{"formula": "Al3GaSbAs3", "sg": "R3m", "xc": "PBEsol", "calculated Vickers hardness (empirical relation) [GPa]": 5.554, "longitudinal sound velocity vl (polycrystalline) [km/s]": 5.212, "speed of sound (shear waves, polycrystal) [km/s]": 2.947, "Debye temperature (elastic) [K]": 336.6}
{"formula": "Ga4Al2As3P3", "sg": "C2", "xc": "PBEsol", "calculated Vickers hardness (empirical relation) [GPa]": 6.935, "longitudinal sound velocity vl (polycrystalline) [km/s]": 5.750, "speed of sound (shear waves, polycrystal) [km/s]": 3.306, "Debye temperature (elastic) [K]": 393.6}
{"formula": "Al2Ga4P5As", "sg": "P1", "xc": "PBEsol", "calculated Vickers hardness (empirical relation) [GPa]": 7.371, "longitudinal sound velocity vl (polycrystalline) [km/s]": 6.260, "speed of sound (shear waves, polycrystal) [km/s]": 3.596, "Debye temperature (elastic) [K]": 433.6}
{"formula": "Al2 Ga1 In1 P3 Sb1", "sg": "Amm2, no. 38", "xc": "PBEsol", "calculated Vickers hardness (empirical relation) [GPa]": 5.702, "longitudinal sound velocity vl (polycrystalline) [km/s]": 5.514, "speed of sound (shear waves, polycrystal) [km/s]": 3.072, "Debye temperature (elastic) [K]": 355.5}
{"formula": "GaSi2GeC3N", "sg": "Pm", "xc": "PBEsol", "calculated Vickers hardness (empirical relation) [GPa]": 23.35, "longitudinal sound velocity vl (polycrystalline) [km/s]": 9.323, "speed of sound (shear waves, polycrystal) [km/s]": 5.717, "Debye temperature (elastic) [K]": 847.2}
{"formula": "gamma-germanium nitride", "sg": "Fd-3m, no. 227", "measured": "Vickers hardness = 28 GPa (γ, spinel)", "xc": "PET-MAD-S 1.6 (machine-learned potential)", "calculated Vickers hardness (empirical relation) [GPa]": 25.64, "longitudinal sound velocity vl (polycrystalline) [km/s]": 8.360, "speed of sound (shear waves, polycrystal) [km/s]": 5.078, "Debye temperature (elastic) [K]": 778.8}